{"compound": "Co₂NiCu₃Sn₆", "space_group": "R-3", "system": "external pressure of 16 GPa", "method": "PBEsol", "density of states within about 0.4 eV of the Fermi energy [states/eV per atom]": 0.479}
{"compound": "Sc₆CuAuIn₄", "space_group": "I4/mmm", "system": "under biaxial strain of +1.5% in the (001) plane", "method": "r2SCAN", "a-axis length [Å]": 4.788, "cell parameter along the c axis [Å]": 22.18, "D_calc [g cm⁻³]": 6.463, "mean nearest-neighbour (NN) spacing [Å]": 2.986, "shortest Sc nearest-neighbour distance [Å]": 2.879, "maximum distance from Sc to its first-shell neighbors [Å]": 3.386}
{"compound": "ZrNi₂Si₂", "space_group": "I4/mmm", "system": "[001] axis strained by +1.5%, remaining dimensions unchanged", "method": "HSE06", "calculated E_gap [eV]": 0.00}
{"compound": "Sr4P2ClBr", "space_group": "P2/m", "method": "PET-OMAD-S+D3(BJ) (machine-learned potential)", "average volume per atom [A^3/atom]": 28.3}
{"compound": "Si5CGe4", "space_group": "I-4m2", "system": "+2.4% shear strain between [110] and [001]", "method": "r2SCAN", "density of states within about 0.2 eV of the Fermi energy [states/eV per atom]": 0.028, "E_strained − E_unstrained [meV/atom]": 2.804, "shear component of the stress tensor [GPa]": 2.000}
{"compound": "Ag2InGaSe2Te2", "space_group": "C2", "system": "+3% biaxial strain in the (001) plane, other dimensions held", "method": "PET-OMAD-S+D3(BJ) (machine-learned potential)", "remark": "without LO-TO splitting", "top zone-centre optical mode [cm⁻¹]": 207}
{"compound": "Ga₆P₃Sb₂As", "space_group": "Cm", "method": "r2SCAN", "heat of formation [eV per atom]": -0.36}
{"compound": "SrPtAs2", "space_group": "P2/m", "method": "r2SCAN", "softest optical mode frequency at q = 0 (negative if unstable) [cm⁻¹]": 84.62}